DFT results

When ordered KTa₀.₅Nb₀.₅O₃ (space group No. 160) is calculated with r2SCAN (remark: doubtful), the orientationally averaged effective hole mass (harmonic average) is 1.448 m_e.
We ran HSE06 on lanthanum lutetium aluminum oxide (La₂LuAlO₆) (space group No. 148) and found that its calculated band-gap energy is 6.36 eV.
When Sn3Ge5 (space group Pm) is calculated with PBE, the ΔHf is 0.07 eV/atom.
When In₇P₄As₃ (space group No. 8) is calculated with HSE06@PBE, the calculated lowest direct bandgap is 0.845 eV.